AlN, S-Zn pair ($\mathrm{S_{N}}$–$\mathrm{Zn_{Al}}$), charge +1, spin 1/2, about Cs symmetry, nucleus: Al with 4 N at 1.89 to 1.91 Å, 1.91 Å from the atom with the most spin by DFT-HSE06 (remark: the isotropic part lacks core polarization) => ²⁷Al isotropic hyperfine coupling constant -21.9 MHz, ²⁷Al anisotropic hyperfine constant b (A∥ = a + 2b) 0.63 MHz
corundum (Al$_{2}$O$_{3}$), Ta in an interstitial position ($\mathrm{Ta_{i}}$), charge +2, spin 1/2, about Ci symmetry, nucleus: Al with 6 O at 1.77 to 2.22 Å, 2.33 Å from the atom with the most spin, mean of 2 alike by PBEsol on HSE06 geometries (remark: this charge is never the stable one; the isotropic part lacks core polarization) => ²⁷Al isotropic hyperfine coupling constant -22.8 MHz, ²⁷Al anisotropic hyperfine constant b (A∥ = a + 2b) -0.71 MHz